Calculated properties

Compound, Symmetry, Theory, Density [g/cm³], Energy above competing phases [meV/atom]
lithium chromate(V) (Li3CrO4), "I-42m, #121", r2SCAN+U, 2.74, 15